Compound  Case  Functional  Remark  Result
otherwise clean GaP(001)-2×4 with mixed dimers  reaction PH3(g) + Cl* → PH2* + HCl(g) (exchange with a surface group; the molecule's H atom bonds to the surface group's Cl atom, and the rest of the molecule stays on the surface) at a surface Ga atom, a neighbouring P bears H, 2.36 nm² cell  r²SCAN+rVV10  -  change in the cell's outward dipole (at the transition state, from the surface before the step) 0.43 e Å; change in the cell's outward dipole (after the step, with any gaseous product gone, from the surface before the step) 0.44 e Å
bare (110)-oriented In₀.₅Ga₀.₅As substrate  etch step *Ga + *AsH2 + HF(g) → *Ga-F + AsH3(g) (HF turning AsH2 into AsH3, with its F going to Ga; once the site has reacted with 2 HF), cell area 1.46 nm²  r²SCAN+rVV10  the alloy is an ordered stand-in  change in the cell's outward dipole (after the step, with any gaseous product gone, from the surface before the step) -0.32 e Å